First-principles data

PBE+D3(BJ) gives a 2D form of bismoclite (bismuth oxychloride) (1 ML) a cleavage energy Ecl of 0.4 J m-2.

PBE+D3(BJ) predicts that a sheet of SnGe2S3Se3 (P31m) (1 layer) has a cleavage energy Ecl of 0.4 J m-2.

r2SCAN+D3(BJ) gives a sheet of 3R-NbS2 (R3m) (5 layers) a cleavage energy Ecl of 0.5 J m-2.

DFT (LDA) gives a 2D form of Bi2SSe2 (R-3m, rhombohedral) (2 monolayers) a cleavage energy Ecl of 0.3 J m-2.

PET-MAD-S 1.6+D3(BJ) (machine-learned potential) gives a sheet of H2P2ZrO6 (P-3m1) (1 layer) a cleavage energy Ecl of 0.3 J m-2.

PET-OMat-S+D3(BJ) (machine-learned potential) gives a 2D form of cadmium chloride (CdCl2) (R-3m, rhombohedral) (2 monolayers) a cleavage energy Ecl of 0.2 J m-2.

PBE+D3(BJ) predicts that a 2D form of WMoS3Se (Cm, monoclinic) (1 ML) has a cleavage energy Ecl of 0.5 J m-2.

PBE+D3(BJ) gives a 2D form of 1T-hafnium diselenide (P-3m1, trigonal) (2 monolayers) a cleavage energy Ecl of 0.5 J m-2.

rev-vdW-DF2 predicts that a 2D form of CdTeMoO6 (P-421m, tetragonal) (2 monolayers) has a cleavage energy Ecl of 0.5 J m-2.

CHGNet 0.3.0+D3(BJ) (machine-learned potential) gives a sheet of WSSe (R3m) (2 layers) a cleavage energy Ecl of 0.6 J m-2.

PBE+D3(BJ) predicts that a 2D form of 3R-MoSSe (R3m, rhombohedral) (3 monolayers) has a cleavage energy Ecl of 0.6 J m-2.

PBE+D3(BJ) predicts that a 2D form of monoclinic indium monoselenide (4 monolayers) has a cleavage energy Ecl of 0.5 J m-2.

SevenNet-0+D3(BJ) (machine-learned potential) gives a sheet of Bi2Te3 (R-3m) (1 layer) a cleavage energy Ecl of 0.4 J m-2.

revPBE+D3(BJ) gives a 2D form of Ga2TeSe (R3m, rhombohedral) (3 monolayers) a cleavage energy Ecl of 0.5 J m-2.

MACE-MPA-0+D3(BJ) (machine-learned potential) gives a 2D form of WMoSe4 (Cm, monoclinic) (1 ML) a cleavage energy Ecl of 0.5 J m-2.

r2SCAN+D3(BJ) predicts that a 2D form of SnGeBi4Se8 (Cm, monoclinic) (1 ML) has a cleavage energy Ecl of 0.3 J m-2.